{"formula": "Ta12FeOsRu2", "sg": "Cm, monoclinic", "xc": "MACE-MPA-0 (machine-learned potential)", "S-wave velocity of the polycrystalline material [km/s]": 2.212, "θD from elastic constants [K]": 289.1}
{"formula": "ZnCd3STe3", "sg": "R3m", "xc": "Stillinger-Weber (force field)", "S-wave velocity of the polycrystalline material [km/s]": 2.012, "θD from elastic constants [K]": 215.2}
{"formula": "NiPt2Ag5", "sg": "Cmmm, orthorhombic", "xc": "EAM (force field)", "S-wave velocity of the polycrystalline material [km/s]": 1.824, "θD from elastic constants [K]": 245.7}
{"formula": "Cd2SiGePAs3", "sg": "P1", "xc": "PET-MAD-S 1.6+D3(BJ) (machine-learned potential)", "S-wave velocity of the polycrystalline material [km/s]": 2.522, "θD from elastic constants [K]": 292.6}
{"formula": "Ta2Nb2As7P", "sg": "P1, triclinic", "xc": "PBEsol", "S-wave velocity of the polycrystalline material [km/s]": 3.431, "θD from elastic constants [K]": 436.0}
{"formula": "Mg4HfZrFe2Rh8", "sg": "I4/mmm, tetragonal", "xc": "SevenNet-l3i5 (machine-learned potential)", "S-wave velocity of the polycrystalline material [km/s]": 2.246, "θD from elastic constants [K]": 302.2}
{"formula": "Sr8SiGe3O16", "sg": "P1, triclinic", "xc": "SevenNet-0+D3(BJ) (machine-learned potential)", "S-wave velocity of the polycrystalline material [km/s]": 2.910, "θD from elastic constants [K]": 393.6}
{"formula": "SiGe3C4", "sg": "Amm2, orthorhombic", "xc": "PET-OMat-S (machine-learned potential)", "S-wave velocity of the polycrystalline material [km/s]": 5.035, "θD from elastic constants [K]": 716.2}
{"formula": "TiWCoRu5Al4", "sg": "Pmm2, orthorhombic", "xc": "PET-OMat-S (machine-learned potential)", "S-wave velocity of the polycrystalline material [km/s]": 3.404, "θD from elastic constants [K]": 471.1}
{"formula": "Li2TlCl3", "sg": "Immm, orthorhombic", "xc": "PBEsol", "S-wave velocity of the polycrystalline material [km/s]": 1.774, "θD from elastic constants [K]": 211.6}
{"formula": "Al4PN3", "sg": "Pm-3m, cubic", "xc": "PBEsol", "S-wave velocity of the polycrystalline material [km/s]": 6.611, "θD from elastic constants [K]": 992.8}
{"formula": "Sr2Pd3ZnAlGa3", "sg": "Cm, monoclinic", "xc": "PET-OMat-S (machine-learned potential)", "S-wave velocity of the polycrystalline material [km/s]": 1.608, "θD from elastic constants [K]": 197.2}
{"formula": "K2In2AsP", "sg": "P-1", "xc": "PET-MAD-S 1.6+D3(BJ) (machine-learned potential)", "S-wave velocity of the polycrystalline material [km/s]": 1.424, "θD from elastic constants [K]": 155.1}
{"formula": "Sc2Al3SiGe", "sg": "Cm, monoclinic", "xc": "r2SCAN", "S-wave velocity of the polycrystalline material [km/s]": 4.394, "θD from elastic constants [K]": 559.2}
{"formula": "Hf2ZrZnP", "sg": "Cmc21, orthorhombic", "xc": "PET-OMAD-S (machine-learned potential)", "S-wave velocity of the polycrystalline material [km/s]": 2.283, "θD from elastic constants [K]": 285.4}
{"formula": "Pt3AgCu4", "sg": "Pmm2, orthorhombic", "xc": "PBEsol", "S-wave velocity of the polycrystalline material [km/s]": 1.941, "θD from elastic constants [K]": 273.7}